formula  space group  system  theory  remark  result
N4Nb3Ta  P-6m2, No. 187  -  SCAN  -  density of states N(E) averaged over approximately EF ± 0.4 eV 0.088 states/eV per atom
MoNbS4  P-6m2, No. 187  point defect W_{Nb}, under +3% of biaxial strain in the (0001) plane, 1 in 4  PBE+D3(BJ)  -  density of states N(E) averaged over approximately EF ± 0.4 eV 0.304 states/eV per atom
W3Ta2MoB2P2  Pm  -  DFT (PBE)  -  density of states N(E) averaged over approximately EF ± 0.4 eV 0.471 states/eV per atom; mixing energy relative to W3Mo3B2P2 and W3Ta3B2P2 in the Amm2 structure -11.82 meV/atom
CoNiSi4  P4/mmm, No. 123  -  optB86b-vdW  -  density of states N(E) averaged over approximately EF ± 0.4 eV 0.195 states/eV per atom
Fe2Ni  P-3m1  Co substituting for Ni, 1 in 9  DFT (PBEsol)  -  density of states N(E) averaged over approximately EF ± 0.4 eV 1.264 states/eV per atom; total magnetic moment per cell 50.82 Bohr magnetons; maximum site-projected spin moment 2.402 Bohr magnetons
HfN  I4/mmm  neutral O interstitial, under +0.75% of biaxial strain in the (001) plane, 32-atom cell  DFT (r2SCAN)  -  density of states N(E) averaged over approximately EF ± 0.4 eV 0.295 states/eV per atom
TaNbS2Te2  P-6m2  neutral Te vacancy, 24-atom cell  PBE+D3(BJ)  doubtful  density of states N(E) averaged over approximately EF ± 0.4 eV 0.651 states/eV per atom
Li2Si  R-3m  Ge substituting for Si, 1 in 8  DFT (r2SCAN)  -  density of states N(E) averaged over approximately EF ± 0.4 eV 0.181 states/eV per atom